First-principles data

## the reaction CH2C(CH2)NC* → CH2CCH2* + CN* on Ni-terminated δ-Ni2Si(100) (axes b < a < c) precovered with 7.6 Si per nm², 1.05 nm² cell
rev-vdW-DF2 results
remark: the barrier may be too high, as the path starts above the reactants' lowest state
length of the breaking N-C bond in the transition state: 1.98 angstrom
magnitude of the imaginary frequency at the transition state in the rigid-slab approximation: 358 1/cm
q_Bader(ads) at the TS: -1.90 e
zero-point energy correction to the forward activation energy: -0.10 eV